DFT results

amorphous InGaZnO4 of low density (4.75 g/cm³), O atom (bonded to 2 In and 1 Ga; 3.55 Å from the defect) at interstitial H (charge -1; as a hydroxyl; nearest metals Ga at 2.3 Å, Zn at 2.5 Å, Ga at 2.7 Å, Ga at 2.8 Å and Zn at 3.0 Å) | LAK on r²SCAN geometries (remark: such values missed their lab check; a learned potential made the glass; it may ionize in a larger cell; metals trap two of the electrons, and in HSE06 such forms are almost never as stable as charge +1; includes a lasting rearrangement of the glass) | quadrupole coupling C_Q of ¹⁷O 4.79 MHz
RuAl [Pm-3m], (5 -1 1) surface, unreconstructed, vicinal to Al-ended (100), lowest-energy edge termination in PBEsol at midway chemical potentials, whose least coordinated atom is Al with 6 neighbours, stoichiometric | r²SCAN+rVV10 on rescaled PBEsol geometries (remark: not checked against measurements) | work function 3.9 eV
CuCl + SiH(CH3)3 → CuH + SiCl(CH3)3 (gas-phase ligand exchange) | r²SCAN-D4//ωB97X-D3(BJ) (remark: not checked against measurements; the saddle lies below the separated products) | activation enthalpy at 298 K (from separated reactants, singlet path) -58.7 kJ/mol
reaction NH2* + NH* → NH3* + N* on N/Ti-terminated TiN(100) | optB88-vdW//rev-vdW-DF2 (remark: not checked against measurements) | reaction energy (each species adsorbed separately) 0.91 eV
amorphous In-Ga-Zn oxide (In:Ga:Zn = 2:1:1), O atom (neighbours Ga at 1.86 Å (which has 4 O), In at 2.18 Å (4 O), In at 2.19 Å (5 O), Zn at 2.22 Å (4 O); 2.68 Å from the defect) at an O vacancy holding one H (charge +1; as H on metal; the missing O was bonded to 2 Ga and 1 Zn; nearest metals Ga at 1.8 Å, Zn at 1.9 Å, Ga at 2.6 Å, Ga at 2.7 Å and Ga at 3.7 Å) | r²SCAN ΔSCF (remark: not checked against measurements; a learned potential made the glass; without the cell's charged background, about 0.2 eV higher per unit of positive charge) | core-level O 1s binding-energy shift (relative to its element's mean in the defect-free film) 0.72 eV
Al/F co-substituted rutile TiO2 (1 Ti-site Al and 1 O-site F per 8 f.u.), lowest arrangement found, (001) film at +2% biaxial strain, space group Cm, the ideal rutile cell's axes a ≤ b | PBEsol (remark: not checked against measurements; the cell is polar, so this may be a frozen ferroelectric's response; undoped rutile TiO2 comes out much too soft; includes local shifts around the defects) | ionic polarization from formal charges 11.1 μC/cm²
clean (001)-oriented C54 TiSi2 surface, surface Si atom (bonded to 2 Si and 4 Ti, and to Pt of the adsorbate; level with the adsorbate-free surface's top heavy atom; one of 2 alike) beside reacted Pt(MeCp)Me3 (split into C3H9Pt (on Si and Ti) and C6H7 (on Ti)), coverage 0.64 per nm² | RPBE ΔSCF on r²SCAN+rVV10 geometries (remark: its lab check passed, but had no case like this; the thin slab distorts; the surface is metastable, as it has a lower form; other products may be lower) | core-level Si 2p3/2 binding energy (from the Fermi level, calibrated to one measured line) 99.37 eV | core-level Si 2p3/2 binding-energy shift (relative to the substrate's own line) 0.29 eV
wurtzite AlN [P63mc], interstitial H next to interstitial H, charge -1, spin 1/2, about C3v symmetry, nucleus: Al with 4 N at 1.88 to 1.89 Å, 3.83 Å from the atom with the most spin, mean of 3 alike | r²SCAN on HSE06 geometries (remark: this charge is never the stable one; the isotropic part lacks core polarization) | isotropic ²⁷Al hyperfine coupling a 3.06 MHz | axial ²⁷Al hyperfine coupling b (A∥ = a + 2b) 0.56 MHz